Simulation summary

| Crystal | Space group | Case | Functional | Remark | Result | observed |
|---|---|---|---|---|---|---|
| Na2LiRhH6 | P-3m1, No. 164 | - | r2SCANh | - | volume per atom 11.4 Å³/atom | - |
| Bi4SSeTe4 | Cm | - | HLE16 | - | calculated minimum vertical band gap 1.159 eV | - |
| stannite-type Cu2ZnSiS4 | - | under biaxial strain of -0.8% in the (110) plane | revTPSS | - | calculated E_gap 1.38 eV | unstrained Cu2ZnSiS4 (α, orthorhombic): band gap 3.04 eV |
| Cs4Rb4ZnHgBi4 | C2/m | at 1 GPa | HSE | - | lattice parameter along the a axis 21.13 Å; unit cell dimension b 6.266 Å; unit-cell edge length c 10.87 Å; ρ 4.631 g cm⁻³; average nearest-neighbor distance ⟨dNN⟩ 3.305 Å; minimum distance from Cs to its nearest neighbors 3.744 Å | - |
| SrAu3Al2 | P6/mmm, No. 191 | - | SevenNet-0 (machine-learned potential) | without LO-TO splitting | ω_max(Γ) 267 1/cm | - |
| TaAu3Ni | C2/c, No. 15 | - | N12 | doubtful: it includes the strain energy of another functional's geometry | formation enthalpy -0.02 eV atom⁻¹ | - |
| SnCd3Se4 | Cmmm, No. 65 | - | r²SCAN | - | D(E) averaged from about 0.4 eV below to about 0.4 eV above EF 0.138 states/eV per atom; energy relative to the I4/mmm ordering -0.652 meV per atom | - |
| Li6H2ClF3 | Cm, No. 8 | - | GGA-PBEsol | - | elastic-constant Debye temperature TD 533.1 K | - |
| Eu4Sb2O | I4/mmm, No. 139 | - | WC | - | D(E) averaged from about 0.2 eV below to about 0.2 eV above EF 0.995 states/eV per atom; degree of spin polarisation around EF 98.43 %; highest spin magnetic moment among all atomic sites 6.761 Bohr magnetons | - |
| Ca2PtO4 | Cmmm, No. 65 | under 3 GPa pressure | vdW-DF2 | doubtful | orientationally averaged effective hole mass (harmonic average) 1.656 m0 | - |
| rhombohedral LaCuO3 | - | - | BEEF-vdW | - | D(E) averaged from about 0.2 eV below to about 0.2 eV above EF 0.302 states/eV per atom | - |
| MnCo2Pd5 | Cmmm, No. 65 | - | DFT-LDA | - | D(E) averaged from about 0.2 eV below to about 0.2 eV above EF 1.071 states/eV per atom; degree of spin polarisation around EF -60.61 %; highest spin magnetic moment among all atomic sites 3.661 Bohr magnetons | - |
| CrIr2Ni9 | P4/mmm, No. 123 | - | DFT-LDA | - | magnetic moment 0.19 μB per atom | - |
| Si2HCl5 | P21/c, No. 14 | under 1.5 GPa pressure | PET-MAD-S 1.6+D3(BJ) (machine-learned potential) | without LO-TO splitting | ω_max(Γ) 2327 1/cm | - |
| C9H9ClN2O2 | P-1, No. 2 | under biaxial strain of +0.8% in the (001) plane | r2SCAN+D3(BJ) | - | d_max from Cl to its first coordination shell 1.747 Å; out-of-plane strain normal to (001) -0.824 % | - |
| beta-Cr2N | P-31m | - | r²SCAN | - | lattice parameter along the a axis 4.741 Å; unit-cell edge length c 4.378 Å; ρ 6.898 g cm⁻³; average nearest-neighbor distance ⟨dNN⟩ 1.907 Å; shortest distance between chromium and a neighbouring atom 1.901 Å | a = 4.8, c = 4.47 Å (ε, hexagonal), density 6.51 g/cm³ (X-ray density) |
| CuGa2PSe2 | I-4m2, No. 119 | - | GGA-PBEsol | without LO-TO splitting | ω_max(Γ) 353 1/cm | - |
| LiIrS2 | P-3m1 | - | HSE | - | formation enthalpy -0.93 eV atom⁻¹ | - |
| Mn7Ni | Pmmm, No. 47 | under biaxial strain of +1.5% in the (001) plane | GGA-PBEsol | doubtful | magnetic moment 0.11 μB per atom | - |
| ZrSnSe2Te2 | P-3m1, No. 164 | - | HSE | doubtful: it includes the strain energy of another functional's geometry | formation enthalpy -0.72 eV atom⁻¹ | - |
| CuAgAs2N4 | I-4, No. 82 | - | SOGGA | - | D(E) averaged from about 0.2 eV below to about 0.2 eV above EF 0.295 states/eV per atom | - |
| V6GeSi | Pm-3, No. 200 | under 6 GPa pressure | AM05 | - | D(E) averaged from about 0.2 eV below to about 0.2 eV above EF 1.442 states/eV per atom | - |
| Pt2Al3 | P-3m1, No. 164 | [0001]–[1-100] shear strain: +2.25% | TM | - | D(E) averaged from about 0.2 eV below to about 0.2 eV above EF 0.174 states/eV per atom; energy relative to the unstrained structure 2.045 meV per atom; shear stress σs 1.847 GPa | - |
| Pd3Au2Ga2 | C2/m, No. 12 | uniaxially strained by -1% along [001] | HSE | - | calculated E_gap 0.00 eV | - |